{"compound": "gaseous CuH(dmap)⁺", "system": "singlet, rearranged, cation of: (1-dimethylamino-2-propoxo)hydridocopper", "method": "ωB97X-D3(BJ)", "shortest Cu–H distance [Å]": 2.820, "distance between the copper and oxygen atoms [Å]": 2.062, "distance between the copper and nitrogen atoms [Å]": 2.019}